We ran Boltzmann equation in r2SCAN on ZnMg<sub>2</sub>As<sub>2</sub> (P3m1) and found that its coherence fraction κ<sub>C</sub>/(κ<sub>P</sub> + κ<sub>C</sub>) at room temperature from r2SCAN BTE calculations is 11.95 %, its r2SCAN Boltzmann-transport lattice thermal conductivity anisotropy (highest/lowest direction) at room temperature is 1.73, its lowest directional κ<sub>L</sub> at room temperature (r2SCAN, phonon BTE) is 1.20 W m-1 K-1, its mean relative phonon linewidth at room temperature (BTE, r2SCAN) is 4.11 % and its isotropic average of the lattice thermal conductivity at room temperature at the r2SCAN level is 1.8 W m-1 K-1.
We ran Boltzmann equation in r2SCAN+rVV10 on Mg2Al2Po5 (P-3m1) and found that its coherence fraction κ<sub>C</sub>/(κ<sub>P</sub> + κ<sub>C</sub>) at room temperature from r2SCAN BTE calculations is 5.29 %, its κ<sub>L</sub>,max/κ<sub>L</sub>,min (r2SCAN+vdW, 300 K) is 3.63, its lowest directional κ<sub>L</sub> at room temperature (r2SCAN, phonon BTE) is 0.66 W m-1 K-1, its mode-averaged phonon linewidth normalized by frequency at room temperature in r2SCAN with van der Waals corrections is 4.1 % and its κ<sub>l</sub>,avg (300 K, phonon BTE, r2SCAN) is 1.81 W m-1 K-1.
We ran Boltzmann equation in r2SCAN on Ba5Ga6O14 (Cmc21) and found that its coherence fraction κ<sub>C</sub>/(κ<sub>P</sub> + κ<sub>C</sub>) at room temperature from r2SCAN BTE calculations is 23.04 % and its mean relative phonon linewidth at room temperature (r2SCAN) is 2.5 %.
We ran Boltzmann equation in r2SCAN+rVV10 on germanium(IV) sulfate (Ge(SO<sub>4</sub>)<sub>2</sub>) (C2/c) and found that its coherence fraction κ<sub>C</sub>/(κ<sub>P</sub> + κ<sub>C</sub>) at room temperature from r2SCAN BTE calculations is 7.74 %, its r2SCAN Boltzmann-transport lattice thermal conductivity anisotropy (highest/lowest direction) at room temperature is 9.27, its lowest directional κ<sub>L</sub> at room temperature (r2SCAN, phonon BTE) is 0.72 W m-1 K-1, its mean relative phonon linewidth at room temperature (BTE, r2SCAN) is 2.72 % and its mean phonon thermal conductivity κ<sub>ph</sub> at room temperature calculated using r2SCAN with van der Waals corrections is 2.82 W m-1 K-1.
We ran Boltzmann equation in r2SCAN on NaCl-type barium polonide and found that its coherence fraction κ<sub>C</sub>/(κ<sub>P</sub> + κ<sub>C</sub>) at room temperature from r2SCAN BTE calculations is 0.71 %, its r2SCAN Boltzmann-transport lattice thermal conductivity anisotropy (highest/lowest direction) at room temperature is 1.00, its lowest directional κ<sub>L</sub> at room temperature (r2SCAN, phonon BTE) is 5.60 W m-1 K-1, its mean relative phonon linewidth at room temperature (BTE, r2SCAN) is 1.10 % and its κ<sub>l</sub>,avg (300 K, phonon BTE, r2SCAN) is 5.60 W m-1 K-1.
When half-Heusler MgLiAs is calculated with Boltzmann equation in r2SCAN+rVV10, the coherence fraction κ<sub>C</sub>/(κ<sub>P</sub> + κ<sub>C</sub>) at room temperature from r2SCAN BTE calculations is 1.03 %, the r2SCAN Boltzmann-transport lattice thermal conductivity anisotropy (highest/lowest direction) at room temperature is 1.00, the lowest directional κ<sub>L</sub> at room temperature (r2SCAN, phonon BTE) is 11.13 W m-1 K-1, the mean relative phonon linewidth at room temperature (BTE, r2SCAN) is 1.42 % and the mean phonon thermal conductivity κ<sub>ph</sub> at room temperature calculated using r2SCAN with van der Waals corrections is 11.13 W m-1 K-1.
When orthorhombic dicalcium silicide is calculated with Boltzmann equation in r2SCAN, the coherence fraction κ<sub>C</sub>/(κ<sub>P</sub> + κ<sub>C</sub>) at room temperature from r2SCAN BTE calculations is 11.76 %, the r2SCAN Boltzmann-transport lattice thermal conductivity anisotropy (highest/lowest direction) at room temperature is 1.14, the lowest directional κ<sub>L</sub> at room temperature (r2SCAN, phonon BTE) is 2.22 W m-1 K-1, the mean relative phonon linewidth at room temperature (BTE, r2SCAN) is 2.15 % and the isotropic average of the lattice thermal conductivity at room temperature at the r2SCAN level is 2.42 W m-1 K-1.
We ran Boltzmann equation in r2SCAN on Sc<sub>2</sub>SeS<sub>2</sub> (Immm) and found that its coherence fraction κ<sub>C</sub>/(κ<sub>P</sub> + κ<sub>C</sub>) at room temperature from r2SCAN BTE calculations is 1.46 %, its r2SCAN Boltzmann-transport lattice thermal conductivity anisotropy (highest/lowest direction) at room temperature is 1.68, its lattice thermal conductivity along the least conductive direction at room temperature (r2SCAN) is 7.47 W m-1 K-1, its mean relative phonon linewidth at room temperature (BTE, r2SCAN) is 1.35 % and its κ<sub>l</sub>,avg (300 K, phonon BTE, r2SCAN) is 9.93 W m-1 K-1.
We ran Boltzmann equation in r2SCAN on NiGd<sub>6</sub>Te<sub>2</sub> (P-62m) and found that its coherence fraction κ<sub>C</sub>/(κ<sub>P</sub> + κ<sub>C</sub>) at room temperature from r2SCAN BTE calculations is 5.23 % and its mean relative phonon linewidth at room temperature (BTE, r2SCAN) is 1.16 %.
When Ta<sub>3</sub>AuO<sub>8</sub> (Ibam) is calculated with Boltzmann equation in r2SCAN, the coherence fraction κ<sub>C</sub>/(κ<sub>P</sub> + κ<sub>C</sub>) at room temperature from r2SCAN BTE calculations is 40.45 %, the lattice thermal conductivity anisotropy κ<sub>max</sub>/κ<sub>min</sub> at room temperature (r2SCAN) is 1.46, the lattice thermal conductivity along the least conductive direction at room temperature (r2SCAN) is 1.83 W m-1 K-1, the mean relative phonon linewidth at room temperature (r2SCAN) is 5.4 % and the κ<sub>l</sub>,avg (300 K, phonon BTE, r2SCAN) is 2.24 W m-1 K-1.
When LaCsTe<sub>2</sub> (R-3m) is calculated with Boltzmann equation in r2SCAN+rVV10, the coherence fraction κ<sub>C</sub>/(κ<sub>P</sub> + κ<sub>C</sub>) at room temperature from r2SCAN BTE calculations is 3.08 %, the r2SCAN Boltzmann-transport lattice thermal conductivity anisotropy (highest/lowest direction) at room temperature is 1.24, the lowest directional κ<sub>L</sub> at room temperature (r2SCAN, phonon BTE) is 1.68 W m-1 K-1, the mean relative phonon linewidth at room temperature (BTE, r2SCAN) is 1.78 % and the κ<sub>l</sub>,avg (300 K, phonon BTE, r2SCAN) is 1.95 W m-1 K-1.
We ran Boltzmann equation in r2SCAN+D4 on SiSeS (P21/c) and found that its coherence fraction κ<sub>C</sub>/(κ<sub>P</sub> + κ<sub>C</sub>) at room temperature from r2SCAN BTE calculations is 2.20 %, its κ<sub>l</sub>,avg (300 K, phonon BTE, r2SCAN) is 3.23 W m-1 K-1, its mode-averaged phonon linewidth normalized by frequency at room temperature in r2SCAN with van der Waals corrections is 1.0 %, its lowest directional κ<sub>L</sub> at room temperature (r2SCAN, phonon BTE) is 0.76 W m-1 K-1 and its κ<sub>L</sub>,max/κ<sub>L</sub>,min (r2SCAN+vdW, 300 K) is 7.9.
When ScVO<sub>8</sub>Se<sub>2</sub> (P2<sub>1</sub>/c) is calculated with Boltzmann equation in r2SCAN, the coherence fraction κ<sub>C</sub>/(κ<sub>P</sub> + κ<sub>C</sub>) at room temperature from r2SCAN BTE calculations is 30.82 %, the r2SCAN Boltzmann-transport lattice thermal conductivity anisotropy (highest/lowest direction) at room temperature is 1.47, the lowest directional κ<sub>L</sub> at room temperature (r2SCAN, phonon BTE) is 1.23 W m-1 K-1, the mean relative phonon linewidth at room temperature (BTE, r2SCAN) is 3.19 % and the κ<sub>l</sub>,avg (300 K, phonon BTE, r2SCAN) is 1.45 W m-1 K-1.
When kesterite CZGS (I-4) is calculated with Boltzmann equation in r2SCAN, the coherence fraction κ<sub>C</sub>/(κ<sub>P</sub> + κ<sub>C</sub>) at room temperature from r2SCAN BTE calculations is 2.00 %, the r2SCAN Boltzmann-transport lattice thermal conductivity anisotropy (highest/lowest direction) at room temperature is 1.02, the lowest directional κ<sub>L</sub> at room temperature (r2SCAN, phonon BTE) is 8.15 W m-1 K-1, the mean relative phonon linewidth at room temperature (BTE, r2SCAN) is 2.90 % and the isotropic average of the lattice thermal conductivity at room temperature at the r2SCAN level is 8.24 W m-1 K-1.
When xenotime-type scandium arsenate is calculated with Boltzmann equation in r2SCAN, the coherence fraction κ<sub>C</sub>/(κ<sub>P</sub> + κ<sub>C</sub>) at room temperature from r2SCAN BTE calculations is 4.80 %, the r2SCAN Boltzmann-transport lattice thermal conductivity anisotropy (highest/lowest direction) at room temperature is 1.25, the lowest directional κ<sub>L</sub> at room temperature (r2SCAN, phonon BTE) is 9.51 W m-1 K-1, the mean relative phonon linewidth at room temperature (r2SCAN) is 1.6 % and the isotropic average of the lattice thermal conductivity at room temperature at the r2SCAN level is 10.31 W m-1 K-1.
We ran Boltzmann equation in r2SCAN on stannite-type GaZn<sub>2</sub>CuSe<sub>4</sub> and found that its coherence fraction κ<sub>C</sub>/(κ<sub>P</sub> + κ<sub>C</sub>) at room temperature from r2SCAN BTE calculations is 1.86 %, its r2SCAN Boltzmann-transport lattice thermal conductivity anisotropy (highest/lowest direction) at room temperature is 1.07, its lowest directional κ<sub>L</sub> at room temperature (r2SCAN, phonon BTE) is 9.19 W m-1 K-1, its mean relative phonon linewidth at room temperature (BTE, r2SCAN) is 1.37 %, its κ<sub>l</sub>,avg (300 K, phonon BTE, r2SCAN) is 9.41 W m-1 K-1 and its average lattice thermal conductivity at room temperature for a grain size of 20 nm (r2SCAN) is 2.23 W m-1 K-1.
When Cu<sub>2</sub>CaO<sub>4</sub> (I4<sub>1</sub>/a) is calculated with Boltzmann equation in r2SCAN, the coherence fraction κ<sub>C</sub>/(κ<sub>P</sub> + κ<sub>C</sub>) at room temperature from r2SCAN BTE calculations is 1.96 %, the r2SCAN Boltzmann-transport lattice thermal conductivity anisotropy (highest/lowest direction) at room temperature is 1.33, the lowest directional κ<sub>L</sub> at room temperature (r2SCAN, phonon BTE) is 15.06 W m-1 K-1, the mean relative phonon linewidth at room temperature (BTE, r2SCAN) is 0.96 % and the κ<sub>l</sub>,avg (300 K, phonon BTE, r2SCAN) is 16.71 W m-1 K-1.
We ran Boltzmann equation in r2SCAN on chalcopyrite zinc silicon arsenide (I-42d) and found that its coherence fraction κ<sub>C</sub>/(κ<sub>P</sub> + κ<sub>C</sub>) at room temperature from r2SCAN BTE calculations is 0.72 %, its r2SCAN Boltzmann-transport lattice thermal conductivity anisotropy (highest/lowest direction) at room temperature is 1.08, its lattice thermal conductivity along the least conductive direction at room temperature (r2SCAN) is 20.9 W m-1 K-1, its mean relative phonon linewidth at room temperature (BTE, r2SCAN) is 0.46 % and its κ<sub>l</sub>,avg (300 K, phonon BTE, r2SCAN) is 22.01 W m-1 K-1. In the lab, ZnSiAs2 (I-42d) shows a thermal conductivity of 0.14 W/(cm K) (300 K).
We ran Boltzmann equation in r2SCAN+rVV10 on Zn<sub>2</sub>CdMgSe<sub>4</sub> (I-42m) and found that its coherence fraction κ<sub>C</sub>/(κ<sub>P</sub> + κ<sub>C</sub>) at room temperature from r2SCAN BTE calculations is 1.52 %, its κ<sub>L</sub>,max/κ<sub>L</sub>,min (r2SCAN+vdW, 300 K) is 1.11, its κ<sub>lat</sub> along the lowest-conductivity axis (T = 300 K, r2SCAN+rVV10) is 6.58 W m-1 K-1, its mode-averaged phonon linewidth normalized by frequency at room temperature in r2SCAN with van der Waals corrections is 1.1 % and its κ<sub>l</sub>,avg (300 K, phonon BTE, r2SCAN) is 7.07 W m-1 K-1.
We ran Boltzmann equation in r2SCAN on Al<sub>2</sub>InP<sub>3</sub> (Cc) and found that its coherence fraction κ<sub>C</sub>/(κ<sub>P</sub> + κ<sub>C</sub>) at room temperature from r2SCAN BTE calculations is 0.45 %, its r2SCAN Boltzmann-transport lattice thermal conductivity anisotropy (highest/lowest direction) at room temperature is 1.21, its lowest directional κ<sub>L</sub> at room temperature (r2SCAN, phonon BTE) is 21.69 W m-1 K-1, its mean relative phonon linewidth at room temperature (BTE, r2SCAN) is 0.48 % and its κ<sub>l</sub>,avg (300 K, phonon BTE, r2SCAN) is 24.39 W m-1 K-1.
When SnZrO<sub>4</sub> (Cmmm) is calculated with Boltzmann equation in r2SCAN+rVV10, the coherence fraction κ<sub>C</sub>/(κ<sub>P</sub> + κ<sub>C</sub>) at room temperature from r2SCAN BTE calculations is 1.31 %, the r2SCAN Boltzmann-transport lattice thermal conductivity anisotropy (highest/lowest direction) at room temperature is 1.60, the lowest directional κ<sub>L</sub> at room temperature (r2SCAN, phonon BTE) is 25.02 W m-1 K-1, the mean relative phonon linewidth at room temperature (BTE, r2SCAN) is 1.25 % and the mean phonon thermal conductivity κ<sub>ph</sub> at room temperature calculated using r2SCAN with van der Waals corrections is 30.5 W m-1 K-1.
We ran Boltzmann equation in r2SCAN on ZnHgSeS (R3m) and found that its coherence fraction κ<sub>C</sub>/(κ<sub>P</sub> + κ<sub>C</sub>) at room temperature from r2SCAN BTE calculations is 3.91 %, its r2SCAN Boltzmann-transport lattice thermal conductivity anisotropy (highest/lowest direction) at room temperature is 2.00, its lowest directional κ<sub>L</sub> at room temperature (r2SCAN, phonon BTE) is 1.21 W m-1 K-1, its mean relative phonon linewidth at room temperature (BTE, r2SCAN) is 4.81 % and its isotropic average of the lattice thermal conductivity at room temperature at the r2SCAN level is 2.02 W m-1 K-1.
When Lu<sub>2</sub>CaO<sub>4</sub> (Cmcm) is calculated with Boltzmann equation in r2SCAN, the coherence fraction κ<sub>C</sub>/(κ<sub>P</sub> + κ<sub>C</sub>) at room temperature from r2SCAN BTE calculations is 5.20 %, the lattice thermal conductivity anisotropy κ<sub>max</sub>/κ<sub>min</sub> at room temperature (r2SCAN) is 1.95, the lattice thermal conductivity along the least conductive direction at room temperature (r2SCAN) is 5.15 W m-1 K-1, the mean relative phonon linewidth at room temperature (r2SCAN) is 2.2 % and the κ<sub>l</sub>,avg (300 K, phonon BTE, r2SCAN) is 6.95 W m-1 K-1.
We ran Boltzmann equation in r2SCAN+rVV10 on BeZn<sub>3</sub>Te<sub>4</sub> (P-43m) and found that its coherence fraction κ<sub>C</sub>/(κ<sub>P</sub> + κ<sub>C</sub>) at room temperature from r2SCAN BTE calculations is 0.91 %, its r2SCAN Boltzmann-transport lattice thermal conductivity anisotropy (highest/lowest direction) at room temperature is 1.00, its lowest directional κ<sub>L</sub> at room temperature (r2SCAN, phonon BTE) is 16.46 W m-1 K-1, its mean relative phonon linewidth at room temperature (BTE, r2SCAN) is 0.67 % and its mean phonon thermal conductivity κ<sub>ph</sub> at room temperature calculated using r2SCAN with van der Waals corrections is 16.5 W m-1 K-1.
We ran Boltzmann equation in r2SCAN on calcium-ferrite-type CaGa<sub>2</sub>O<sub>4</sub> (Pnma) and found that its coherence fraction κ<sub>C</sub>/(κ<sub>P</sub> + κ<sub>C</sub>) at room temperature from r2SCAN BTE calculations is 8.97 %, its r2SCAN Boltzmann-transport lattice thermal conductivity anisotropy (highest/lowest direction) at room temperature is 1.72, its lowest directional κ<sub>L</sub> at room temperature (r2SCAN, phonon BTE) is 6.21 W m-1 K-1, its mean relative phonon linewidth at room temperature (BTE, r2SCAN) is 2.16 % and its isotropic average of the lattice thermal conductivity at room temperature at the r2SCAN level is 7.8 W m-1 K-1.
When zinc-blende cadmium telluride (F-43m) is calculated with Boltzmann equation in r2SCAN+rVV10, the coherence fraction κ<sub>C</sub>/(κ<sub>P</sub> + κ<sub>C</sub>) at room temperature from r2SCAN BTE calculations is 1.59 %, the r2SCAN Boltzmann-transport lattice thermal conductivity anisotropy (highest/lowest direction) at room temperature is 1.00, the lowest directional κ<sub>L</sub> at room temperature (r2SCAN, phonon BTE) is 5.60 W m-1 K-1, the mean relative phonon linewidth at room temperature (BTE, r2SCAN) is 2.70 % and the mean phonon thermal conductivity κ<sub>ph</sub> at room temperature calculated using r2SCAN with van der Waals corrections is 5.6 W m-1 K-1. As measured, it has a thermal conductivity of 6 W/(m K) (298 K, approximate value).
When SnIn<sub>2</sub>ZnP<sub>4</sub> (I-42m) is calculated with Boltzmann equation in r2SCAN+rVV10, the coherence fraction κ<sub>C</sub>/(κ<sub>P</sub> + κ<sub>C</sub>) at room temperature from r2SCAN BTE calculations is 0.18 %, the r2SCAN Boltzmann-transport lattice thermal conductivity anisotropy (highest/lowest direction) at room temperature is 1.00, the lowest directional κ<sub>L</sub> at room temperature (r2SCAN, phonon BTE) is 39.70 W m-1 K-1, the mean relative phonon linewidth at room temperature (BTE, r2SCAN) is 0.33 % and the mean phonon thermal conductivity κ<sub>ph</sub> at room temperature calculated using r2SCAN with van der Waals corrections is 39.7 W m-1 K-1.
We ran Boltzmann equation in r2SCAN on AlCaSiH (P3m1) and found that its coherence fraction κ<sub>C</sub>/(κ<sub>P</sub> + κ<sub>C</sub>) at room temperature from r2SCAN BTE calculations is 1.00 %, its lattice thermal conductivity anisotropy κ<sub>max</sub>/κ<sub>min</sub> at room temperature (r2SCAN) is 1.41, its lattice thermal conductivity along the least conductive direction at room temperature (r2SCAN) is 6.58 W m-1 K-1, its mean relative phonon linewidth at room temperature (r2SCAN) is 1.1 % and its κ<sub>l</sub>,avg (300 K, phonon BTE, r2SCAN) is 8.39 W m-1 K-1.
When Sc2WO6 (P42/mnm) is calculated with Boltzmann equation in r2SCAN, the coherence fraction κ<sub>C</sub>/(κ<sub>P</sub> + κ<sub>C</sub>) at room temperature from r2SCAN BTE calculations is 6.19 %, the r2SCAN Boltzmann-transport lattice thermal conductivity anisotropy (highest/lowest direction) at room temperature is 1.10, the lowest directional κ<sub>L</sub> at room temperature (r2SCAN, phonon BTE) is 9.51 W m-1 K-1, the mean relative phonon linewidth at room temperature (BTE, r2SCAN) is 2.29 %, the κ<sub>l</sub>,avg (300 K, phonon BTE, r2SCAN) is 10.11 W m-1 K-1 and the average lattice thermal conductivity at room temperature for a grain size of 20 nm (r2SCAN) is 4.19 W m-1 K-1.
When BiCaO<sub>3</sub> (R3) is calculated with Boltzmann equation in r2SCAN, the coherence fraction κ<sub>C</sub>/(κ<sub>P</sub> + κ<sub>C</sub>) at room temperature from r2SCAN BTE calculations is 12.00 %, the r2SCAN Boltzmann-transport lattice thermal conductivity anisotropy (highest/lowest direction) at room temperature is 1.15, the lowest directional κ<sub>L</sub> at room temperature (r2SCAN, phonon BTE) is 3.31 W m-1 K-1, the mean relative phonon linewidth at room temperature (BTE, r2SCAN) is 3.50 % and the isotropic average of the lattice thermal conductivity at room temperature at the r2SCAN level is 3.64 W m-1 K-1.
We ran Boltzmann equation in r2SCAN on rock-salt calcium sulphide and found that its coherence fraction κ<sub>C</sub>/(κ<sub>P</sub> + κ<sub>C</sub>) at room temperature from r2SCAN BTE calculations is 0.35 %, its r2SCAN Boltzmann-transport lattice thermal conductivity anisotropy (highest/lowest direction) at room temperature is 1.00, its lowest directional κ<sub>L</sub> at room temperature (r2SCAN, phonon BTE) is 27.07 W m-1 K-1, its mean relative phonon linewidth at room temperature (BTE, r2SCAN) is 0.64 %, its κ<sub>l</sub>,avg (300 K, phonon BTE, r2SCAN) is 27.07 W m-1 K-1 and its average lattice thermal conductivity at room temperature for a grain size of 20 nm (r2SCAN) is 8.9 W m-1 K-1.
We ran Boltzmann equation in r2SCAN on strontium metavanadate (SrV<sub>2</sub>O<sub>6</sub>) (Pnma) and found that its coherence fraction κ<sub>C</sub>/(κ<sub>P</sub> + κ<sub>C</sub>) at room temperature from r2SCAN BTE calculations is 12.76 %, its r2SCAN Boltzmann-transport lattice thermal conductivity anisotropy (highest/lowest direction) at room temperature is 3.75, its lowest directional κ<sub>L</sub> at room temperature (r2SCAN, phonon BTE) is 1.75 W m-1 K-1, its mean relative phonon linewidth at room temperature (r2SCAN) is 2.3 % and its isotropic average of the lattice thermal conductivity at room temperature at the r2SCAN level is 3.54 W m-1 K-1.